Computed values

crystal, space group, case, functional, remark, isotropic ¹¹B hyperfine coupling a [MHz], axial ¹¹B hyperfine coupling b (A∥ = a + 2b) [MHz], quadrupole coupling eQVzz/h of ¹¹B [MHz], net spin on the atom (in its Voronoi cell) [electrons]
BN, F-43m, "O on N's site next to a vacancy of N, charge +1, spin 1/2, about Cs symmetry, nucleus: B with 3 N at 1.51 to 1.52 Å, 2.49 Å from the atom with the most spin, mean of 2 alike", DD-PBE0 on HSE06 geometries, this charge is never the stable one, 34.0, 7.61, 2.68, 0.108